{"formula": "baddeleyite-type hafnium(IV) oxide", "case": "carbon-carbon pair (CO–CO), charge -2, on the O site with 4 Hf at 2.14 to 2.25 Å and the O site with 3 Hf at 2.04 to 2.14 Å", "xc": "r²SCAN", "Bader charge of Hf (one atom 2.9 Å from the defect's centre) [e]": 2.54, "Bader charge of O (one atom 3.0 Å from the defect's centre, the lower in value of 2 sorts there) [e]": -1.35, "Bader charge of O (one atom 3.0 Å from the defect's centre, the higher in value of 2 sorts there) [e]": -1.29, "Bader charge of O (one atom 3.2 Å from the defect's centre) [e]": -1.29, "Bader charge of O (one atom 3.3 Å from the defect's centre) [e]": -1.35, "Bader charge of O (mean over 2 atoms 3.4 Å from the defect's centre) [e]": -1.31}